We ran ωB97M-V//ωB97X-D3(BJ) on gaseous GeCl3(OSiMe3) (name: trichloro(trimethylsiloxy)germane) and found that its weight of C-centered 2p orbitals in the vertical-ionization hole orbital is 54 %, its weight of O-centered 2p orbitals in the vertical-ionization hole orbital is 23 %, its weight of Si-centered 3p orbitals in the vertical-ionization hole orbital is 8 %, its weight of H-centered 1s orbitals in the vertical-ionization hole orbital is 6 % and its RMS radius of the vertically ionized orbital is 2.0 Å.
When gaseous AlMe3(OMe2) (name: (dimethyl ether)trimethylaluminium) is calculated with ωB97M-V//ωB97X-D3(BJ), the weight of C-centered 2p orbitals in the vertical-ionization hole orbital is 77 %, the weight of Al-centered 3p orbitals in the vertical-ionization hole orbital is 8 %, the weight of H-centered 1s orbitals in the vertical-ionization hole orbital is 6 %, the weight of C-centered 2s orbitals in the vertical-ionization hole orbital is 6 % and the RMS radius of the vertically ionized orbital is 1.9 Å.
When gaseous GeHEt3 (name: triethylgermane) is calculated with ωB97M-V//ωB97X-D3(BJ), the weight of C-centered 2p orbitals in the vertical-ionization hole orbital is 64 %, the weight of Ge-centered 4p orbitals in the vertical-ionization hole orbital is 19 %, the weight of H-centered 1s orbitals in the vertical-ionization hole orbital is 13 % and the RMS radius of the vertically ionized orbital is 2.2 Å.
When gaseous Si(iPr)F3 (name: trifluoro(isopropyl)silane) is calculated with ωB97M-V//ωB97X-D3(BJ), the weight of C-centered 2p orbitals in the vertical-ionization hole orbital is 54 %, the weight of H-centered 1s orbitals in the vertical-ionization hole orbital is 22 %, the weight of F-centered 2p orbitals in the vertical-ionization hole orbital is 11 %, the weight of Si-centered 3s orbitals in the vertical-ionization hole orbital is 6 %, the weight of Si-centered 3p orbitals in the vertical-ionization hole orbital is 4 % and the RMS radius of the vertically ionized orbital is 1.8 Å.
When gaseous SnEt3Cl (name: chlorotriethyltin) is calculated with ωB97M-V//ωB97X-D3(BJ), the weight of C-centered 2p orbitals in the vertical-ionization hole orbital is 60 %, the weight of Sn-centered 5p orbitals in the vertical-ionization hole orbital is 14 %, the weight of H-centered 1s orbitals in the vertical-ionization hole orbital is 12 %, the weight of Cl-centered 3p orbitals in the vertical-ionization hole orbital is 11 % and the RMS radius of the vertically ionized orbital is 2.3 Å.
We ran ωB97M-V//ωB97X-D3(BJ) on gaseous HfCpMe3 (name: (cyclopentadienyl)trimethylhafnium) and found that its weight of C-centered 2p orbitals in the vertical-ionization hole orbital is 83 %, its weight of Hf-centered 5d orbitals in the vertical-ionization hole orbital is 8 % and its RMS radius of the vertically ionized orbital is 2.3 Å.
When gaseous GeH2Et2 (name: diethylgermane) is calculated with ωB97M-V//ωB97X-D3(BJ), the weight of C-centered 2p orbitals in the vertical-ionization hole orbital is 61 %, the weight of Ge-centered 4p orbitals in the vertical-ionization hole orbital is 19 %, the weight of H-centered 1s orbitals in the vertical-ionization hole orbital is 16 % and the RMS radius of the vertically ionized orbital is 2.0 Å.
We ran ωB97M-V//ωB97X-D3(BJ) on gaseous Hthd (name: 2,2,6,6-tetramethyl-3,5-heptanedione (enol)) and found that its weight of C-centered 2p orbitals in the vertical-ionization hole orbital is 66 %, its weight of O-centered 2p orbitals in the vertical-ionization hole orbital is 30 % and its RMS radius of the vertically ionized orbital is 1.7 Å.
We ran ωB97M-V//ωB97X-D3(BJ) on gaseous WO2Et2 (name: diethyldioxotungsten) and found that its weight of C-centered 2p orbitals in the vertical-ionization hole orbital is 54 %, its weight of O-centered 2p orbitals in the vertical-ionization hole orbital is 24 %, its weight of H-centered 1s orbitals in the vertical-ionization hole orbital is 9 %, its weight of W-centered 5d orbitals in the vertical-ionization hole orbital is 9 % and its RMS radius of the vertically ionized orbital is 2.2 Å.
We ran ωB97M-V//ωB97X-D3(BJ) on gaseous Ir(C5Me5)(C2H4)2 (name: bis(ethylene)(pentamethylcyclopentadienyl)iridium) and found that its weight of C-centered 2p orbitals in the vertical-ionization hole orbital is 77 %, its weight of Ir-centered 5d orbitals in the vertical-ionization hole orbital is 12 %, its weight of H-centered 1s orbitals in the vertical-ionization hole orbital is 8 % and its RMS radius of the vertically ionized orbital is 2.3 Å.
We ran ωB97M-V//ωB97X-D3(BJ) on gaseous Ta(O)Me3 (name: trimethyloxotantalum) and found that its weight of C-centered 2p orbitals in the vertical-ionization hole orbital is 63 %, its weight of Ta-centered 5d orbitals in the vertical-ionization hole orbital is 17 %, its weight of O-centered 2p orbitals in the vertical-ionization hole orbital is 10 % and its RMS radius of the vertically ionized orbital is 1.9 Å.
When gaseous GaMe3(AsH3) (name: (arsine)trimethylgallium) is calculated with ωB97M-V//ωB97X-D3(BJ), the weight of C-centered 2p orbitals in the vertical-ionization hole orbital is 75 %, the weight of Ga-centered 4p orbitals in the vertical-ionization hole orbital is 11 %, the weight of H-centered 1s orbitals in the vertical-ionization hole orbital is 7 %, the weight of C-centered 2s orbitals in the vertical-ionization hole orbital is 4 % and the RMS radius of the vertically ionized orbital is 1.9 Å.